DFT results

Compound, Symmetry, System, Theory, Remark, Result
CsRh2As2, I4/mmm, "(101) slab, 3.8 Å thick film", LDA, -, work function 4.2 eV
Mn4As6S3, R3m, "silicon incorporated on the arsenic sublattice (site 2 of 4), 1 in every 12 substituted", SCAN, doubtful: it includes the strain energy of another functional's geometry, substitution energy 0.3 eV
RbMo3S3, P63/m, "cesium incorporated on the rubidium sublattice, 1 in every 4 substituted", r2SCAN, -, a-axis lattice constant 9.190 angstrom; length of lattice vector c 4.426 angstrom; average bond length at the dopant site (12 nearest neighbors) 3.673 angstrom; ΔV/V (per-atom volumes) 2.062 %
La3Cu2Zn7, C2/m, "Ni substituting for Cu, 1 in 6", PBEsol, -, a-axis lattice constant 9.353 angstrom; lattice parameter b 5.400 angstrom; length of lattice vector c 9.179 angstrom; average bond length at the dopant site (6 nearest neighbors) 2.513 angstrom; ΔV/V (per-atom volumes) -0.350 %
AuCu4Ag2In2, C2/m, -, r²SCAN+SOC, -, theoretical bandgap 0.0 eV
Mg7CuO8, P4/mmm, -, LAK, "doubtful: a missing or small moment may come from starting with too little spin, or none", density of states within about 0.4 eV of the Fermi energy 0.140 states/eV per atom
Ag2HgGeS2Se2, Fmm2, "chlorine incorporated on the selenium sublattice, 1 in every 8 substituted", r2SCAN, -, a-axis lattice constant 8.002 angstrom; lattice parameter b 8.624 angstrom; length of lattice vector c 11.71 angstrom; average bond length at the dopant site (4 nearest neighbors) 3.070 angstrom; ΔV/V (per-atom volumes) 1.645 %
TaMo, -, "thin (001)-oriented layer, film thickness ~11 Å, {110}-oriented with respect to the parent cubic axes, W in place of the outermost Ta", r2SCAN, -, density of states within about 0.2 eV of the Fermi energy 0.554 states/eV per atom